Calculated properties

[DFT-r2SCAN] CdMn3Te4 (space group I-42m): largest atomic moment = 4.38 μB, magnetisation = 0.00 T, lead of parallel spins over the best other order = -72 meV per magnetic atom
[DFT-r2SCAN] RbCo4O8 (space group P-1) (remark: the magnetic order is undecided): largest atomic moment = 0.80 μB, magnetisation = 0.01 T, size of the spin polarisation at Fermi level = 55 %, lead of parallel spins over the best other order = -5 meV per magnetic atom